DFT results

Ti3PdAl4 [P4/mmm]; r2SCAN (remark: metallic, and in good metals electrons carry most of the heat); Pugh ratio (K/G) 1.82; longitudinal acoustic velocity 6.89 km/s; transverse sound velocity 3.88 km/s; average acoustic velocity 4.31 km/s; Debye temp. 514 K; amorphous limit of the lattice thermal conductivity 1.3 W/mK
Ti2FeRh [Fm-3m]; r2SCAN (remark: metallic, and in good metals electrons carry most of the heat); Pugh ratio (K/G) 2.41; longitudinal acoustic velocity 5.94 km/s; transverse sound velocity 3.07 km/s; average acoustic velocity 3.44 km/s; Debye temp. 423 K; amorphous limit of the lattice thermal conductivity 1.1 W/mK
NbRuAs [F-43m]; r2SCAN; Pugh ratio (K/G) 2.68; longitudinal acoustic velocity 5.89 km/s; transverse sound velocity 2.94 km/s; average acoustic velocity 3.30 km/s; Debye temp. 379 K; amorphous limit of the lattice thermal conductivity 0.98 W/mK
Y5Fe2Ag [I4/mcm]; r2SCAN (remark: metallic, and in good metals electrons carry most of the heat); Pugh ratio (K/G) 3.18; longitudinal acoustic velocity 3.78 km/s; transverse sound velocity 1.78 km/s; average acoustic velocity 2.00 km/s; Debye temp. 203 K; amorphous limit of the lattice thermal conductivity 0.47 W/mK
HfMn2Ge2 [I4/mmm]; r2SCAN (remark: metallic, and in good metals electrons carry most of the heat); Pugh ratio (K/G) 1.84; longitudinal acoustic velocity 4.84 km/s; transverse sound velocity 2.72 km/s; average acoustic velocity 3.02 km/s; Debye temp. 362 K; amorphous limit of the lattice thermal conductivity 0.92 W/mK
Na2SrV4O12 [P4/nbm]; r2SCAN; Pugh ratio (K/G) 1.69; longitudinal acoustic velocity 5.02 km/s; transverse sound velocity 2.89 km/s; average acoustic velocity 3.20 km/s; Debye temp. 390 K; amorphous limit of the lattice thermal conductivity 1.0 W/mK
LaNi3AuGa [P2/m]; r2SCAN (remark: metallic, and in good metals electrons carry most of the heat); Pugh ratio (K/G) 2.59; longitudinal acoustic velocity 4.45 km/s; transverse sound velocity 2.25 km/s; average acoustic velocity 2.52 km/s; Debye temp. 297 K; amorphous limit of the lattice thermal conductivity 0.78 W/mK
C28H26Cu2N6S4 [P-1]; r2SCAN+rVV10; Pugh ratio (K/G) 2.65; longitudinal acoustic velocity 3.81 km/s; transverse sound velocity 1.91 km/s; average acoustic velocity 2.14 km/s; Debye temp. 292 K; amorphous limit of the lattice thermal conductivity 0.89 W/mK
Ga4TiO8 [C2/m]; r2SCAN; Pugh ratio (K/G) 2.17; longitudinal acoustic velocity 7.30 km/s; transverse sound velocity 3.90 km/s; average acoustic velocity 4.35 km/s; Debye temp. 580 K; amorphous limit of the lattice thermal conductivity 1.7 W/mK
WRh4Ir2Pt2 [C2/m]; r2SCAN (remark: metallic, and in good metals electrons carry most of the heat); Pugh ratio (K/G) 1.89; longitudinal acoustic velocity 5.38 km/s; transverse sound velocity 3.00 km/s; average acoustic velocity 3.34 km/s; Debye temp. 408 K; amorphous limit of the lattice thermal conductivity 1.1 W/mK
LaY3Sc4O12 [Pm]; r2SCAN; Pugh ratio (K/G) 2.01; longitudinal acoustic velocity 7.52 km/s; transverse sound velocity 4.12 km/s; average acoustic velocity 4.59 km/s; Debye temp. 588 K; amorphous limit of the lattice thermal conductivity 1.6 W/mK
TiRh2 [Pnma]; r2SCAN (remark: metallic, and in good metals electrons carry most of the heat); Pugh ratio (K/G) 2.82; longitudinal acoustic velocity 5.87 km/s; transverse sound velocity 2.88 km/s; average acoustic velocity 3.23 km/s; Debye temp. 397 K; amorphous limit of the lattice thermal conductivity 1.1 W/mK
Ag7Nb(SO4)6 [R-3]; r2SCAN; Pugh ratio (K/G) 3.43; longitudinal acoustic velocity 3.79 km/s; transverse sound velocity 1.74 km/s; average acoustic velocity 1.96 km/s; Debye temp. 244 K; amorphous limit of the lattice thermal conductivity 0.71 W/mK
La4IrPtSe2 [P2/m]; r2SCAN+rVV10 (remark: metallic, and in good metals electrons carry most of the heat); Pugh ratio (K/G) 2.59; longitudinal acoustic velocity 3.69 km/s; transverse sound velocity 1.86 km/s; average acoustic velocity 2.09 km/s; Debye temp. 205 K; amorphous limit of the lattice thermal conductivity 0.45 W/mK
ScFeGe [I4/mmm]; r2SCAN (remark: metallic, and in good metals electrons carry most of the heat); Pugh ratio (K/G) 1.67; longitudinal acoustic velocity 5.71 km/s; transverse sound velocity 3.29 km/s; average acoustic velocity 3.66 km/s; Debye temp. 427 K; amorphous limit of the lattice thermal conductivity 1.1 W/mK
Y2Pd5Ga5 [Pmmm]; r2SCAN (remark: metallic, and in good metals electrons carry most of the heat); Pugh ratio (K/G) 2.57; longitudinal acoustic velocity 4.75 km/s; transverse sound velocity 2.40 km/s; average acoustic velocity 2.69 km/s; Debye temp. 310 K; amorphous limit of the lattice thermal conductivity 0.79 W/mK
SrPt2Au3 [P6/mmm]; r2SCAN (remark: metallic, and in good metals electrons carry most of the heat); Pugh ratio (K/G) 2.86; longitudinal acoustic velocity 3.60 km/s; transverse sound velocity 1.76 km/s; average acoustic velocity 1.97 km/s; Debye temp. 216 K; amorphous limit of the lattice thermal conductivity 0.53 W/mK
Mn2FeZnN [P4/mmm]; r2SCAN (remark: metallic, and in good metals electrons carry most of the heat); Pugh ratio (K/G) 1.81; longitudinal acoustic velocity 6.04 km/s; transverse sound velocity 3.41 km/s; average acoustic velocity 3.79 km/s; Debye temp. 495 K; amorphous limit of the lattice thermal conductivity 1.4 W/mK
Ti2CoRh [P4/mmm]; r2SCAN (remark: metallic, and in good metals electrons carry most of the heat); Pugh ratio (K/G) 2.35; longitudinal acoustic velocity 6.16 km/s; transverse sound velocity 3.21 km/s; average acoustic velocity 3.59 km/s; Debye temp. 443 K; amorphous limit of the lattice thermal conductivity 1.2 W/mK
Y5Sc5Si6 [Amm2]; r2SCAN (remark: metallic, and in good metals electrons carry most of the heat); Pugh ratio (K/G) 1.26; longitudinal acoustic velocity 6.56 km/s; transverse sound velocity 4.07 km/s; average acoustic velocity 4.49 km/s; Debye temp. 477 K; amorphous limit of the lattice thermal conductivity 1.0 W/mK
chlorargyrite (AgCl); r2SCAN; Pugh ratio (K/G) 6.03; longitudinal acoustic velocity 3.32 km/s; transverse sound velocity 1.22 km/s; average acoustic velocity 1.39 km/s; Debye temp. 149 K; amorphous limit of the lattice thermal conductivity 0.42 W/mK [expt.: longitudinal speed of sound = 3.132 km/s (rock salt, 293 K, Hill average of single-crystal constants, ultrasonic pulse), transverse speed of sound = 1.206 km/s (rock salt, 300 K, Hill average of single-crystal constants, ultrasonic pulse), Debye temperature = 180 K (calorimetric, fit at T near theta/2)]
La7Bi [Fm-3m]; r2SCAN (remark: metallic, and in good metals electrons carry most of the heat); Pugh ratio (K/G) 1.62; longitudinal acoustic velocity 2.85 km/s; transverse sound velocity 1.66 km/s; average acoustic velocity 1.84 km/s; Debye temp. 169 K; amorphous limit of the lattice thermal conductivity 0.33 W/mK
BiSb3O9 [P21/m]; r2SCAN; Pugh ratio (K/G) 1.67; longitudinal acoustic velocity 5.93 km/s; transverse sound velocity 3.42 km/s; average acoustic velocity 3.80 km/s; Debye temp. 485 K; amorphous limit of the lattice thermal conductivity 1.3 W/mK
orthorhombic MnP; r2SCAN (remark: metallic, and in good metals electrons carry most of the heat); Pugh ratio (K/G) 0.92; longitudinal acoustic velocity 6.71 km/s; transverse sound velocity 4.47 km/s; average acoustic velocity 4.89 km/s; Debye temp. 630 K; amorphous limit of the lattice thermal conductivity 1.6 W/mK